Simulation summary

Boltzmann equation in PET-MAD, on a structure that the potential relaxed and DFT didn't gives the sodium copper oxide Na4Cu2O3 [I4_1/a] (temperature: 300) an average lattice thermal conductivity at 300 K from the Boltzmann transport equation with a machine-learned potential of 1.81 W/(m·K), a lattice contribution to the thermal conductivity at 300 K, maximum over all directions (Boltzmann transport, machine-learnt potential) of 1.95 W/(m·K), a smallest principal value of the MLIP-based BTE lattice thermal conductivity tensor at 300 K of 1.54 W/(m·K), a highest-to-lowest directional ratio of lattice thermal conductivity κ_l at 300 K obtained by solving the BTE with a machine learning potential (MLP) of 1.27, an average isotopically pure lattice thermal conductivity at 300 K (BTE, machine-learning potential) of 1.81 W/(m·K) and a MLIP-BTE average phonon linewidth normalized by frequency at 300 K of 3.68 %.